compound, symmetry, functional, result
IrInSn, "F-43m, No. 216", DFT (r2SCAN), shear modulus 37 GPa; elastic modulus 101 GPa
NaSnN, "P63mc, No. 186", DFT (r2SCAN), m_h* along the heaviest direction 3.29 m0; energy separation between the highest and second-highest valence bands at the VBM k-point 1.07 eV; smallest vertical gap to the next band up among states near the conduction band edge 1.33 eV; minimum splitting between the top two valence bands near the VBM 0.39 eV; average in-plane electron effective mass (r2SCAN) 0.23 m0
TiGeO4, Pmn21, DFT (r2SCAN), electronic dielectric constant 5.38; lowest zone-center optical phonon frequency 107 cm⁻¹; highest Γ-point phonon frequency including LO–TO splitting 838 cm⁻¹; average frequency ω_avg of the polar lattice vibrations 147 cm⁻¹
tetragonal Zn2TiO4, -, DFT (r2SCAN), signed distance to the hull of all other phases (positive above) 12 meV atom⁻¹
ZnGa2TiN4, Pc, DFT (r2SCAN), magnetization M 0.00 μB/atom
PrPd2Si2, "I4/mmm, No. 139", DFT (r2SCAN), bulk modulus 134 GPa
beta-V2O5, -, r²SCAN+rVV10, DOS effective mass of electrons m_de 2.61 m0; electron effective mass in the lightest direction 0.55 m0; splitting between the lowest and next conduction bands at the conduction band minimum 0.15 eV; hole density-of-states effective mass 5.16 m0; lowest hole effective mass in any crystal direction 2.55 m0; m_h* along the heaviest direction 5.14 m0
ThNiSi, "I41md, No. 109", DFT (r2SCAN), average volume per atom 19.4 Å³ per atom